4H-SiC, pair made of the Si vacancy and Ge at the Si position, both on k sites of Si, spin moment 2 μB in charge state -2 and 1 μB in charge state -3; r²SCAN + one-dimensional multiphonon theory with HSE06 coupling (remark: the spin is unsure; the pair isn't bound at some charges; such values missed their lab check badly, and real capture can be far faster); direct non-radiative multiphonon capture cross-section for electrons at 300 K, defect initially in charge state -2: 7.1e-21 cm²